Computed values

Calculations on Ti4BN2 in P-1 with r2SCAN yield a ΔHf of -1.40 eV per atom.

With r2SCAN, we obtain for gadolinium aluminum oxide (Gd3AlO6) in Cmc21 a ΔHf of -3.65 eV per atom.